First-principles data

[r2SCAN+rVV10] Al(CH3)2Cl/Ir(111) (clean surface), coverage 0.98 per nm², intact (remark: partly dissociated, with a bond stretched by over 18%): shortest bond from adsorbate Al to surface Ir = 2.46 Å, shortest bond from adsorbate Cl to surface Ir = 2.48 Å, shortest bond from adsorbate C to surface Ir = 2.17 Å, largest change in Al-C bond length on adsorption = 0.362 Å, largest change in Al-Cl bond length on adsorption = 0.155 Å, largest change in C-H bond length on adsorption = 0.014 Å
[rev-vdW-DF2] Al(Me-amd)(C2H5) adsorbed on Al/Ir-terminated IrAl(110), Me-amd: N,N'-dimethylacetamidinate: shortest bond from adsorbate Al to surface Ir = 2.48 Å, shortest bond from adsorbate Al to surface Al = 2.71 Å, shortest bond from adsorbate N to surface Al = 2.05 Å, shortest bond from adsorbate N to surface Ir = 2.17 Å, Al-C bond length within the adsorbate = 1.99 Å, longest C-C bond length within the adsorbate = 1.53 Å